compound	symmetry	functional	result
cubic cesium gold rhodium fluoride (Cs2AuRhF6)	#225	LDA+U	cell volume per atom 16.1 Å^3/atom
rhombohedral Zr7Ni6 intermetallic	#166	EAM (force field)	elastic constant C44 13.45 GPa; isotropic Poisson ratio (VRH) 0.381; polycrystalline P-wave velocity 4.595 km s⁻¹; transverse acoustic velocity vT in polycrystalline form 2.017 km s⁻¹; elastic Debye temperature θD 268.3 K